HF adsorbed on Si-terminated TaSi2(10-12) precovered with 19.6 F per nm², 1.53 nm² cell; rev-vdW-DF2 (remark: the surface itself rearranges; the layer rearranges into a lower form than its reference; the layer has a lower arrangement that the search missed; may include a further rebuilding of the surface); smallest bond length between F of the adsorbate and Si of the surface: 1.96 Å; F–H bond distance in the adsorbate: 0.98 Å